monoclinic ZrO2 (space group P21/c), La on Zr's site next to a vacancy of O, charge +2, spin 1/2, on the O site with 3 Zr at a mean 2.09 Å, about C1 symmetry, nucleus: Zr with 7 O at 2.04 to 2.62 Å, 2.62 Å from the atom with the most spin by PBEsol on HSE06 geometries (remark: the isotropic part lacks core polarization) -> axial ⁹¹Zr hyperfine coupling b (A∥ = a + 2b) -0.27 MHz
ordered Hf0.5Zr0.5O2 (space group Pc), La_Zr–F_O, polar orthorhombic phase, Hf and Zr in alternate (001) planes, charge -1, spin 1/2, on the O site with 1 Hf and 2 Zr at a mean 2.11 Å, about C1 symmetry, nucleus: Zr with 7 O at 2.07 to 2.22 Å, 3.3 Å from the atom with the most spin by r2SCAN on HSE06 geometries (remark: hardly checked against measurements for such a metal; this charge is never the stable one; the orbital term is left out, and may be large; the isotropic part lacks core polarization; in a test radical the isotropic part was over 25% off the all-electron value) -> axial ⁹¹Zr hyperfine coupling b (A∥ = a + 2b) -3.56 MHz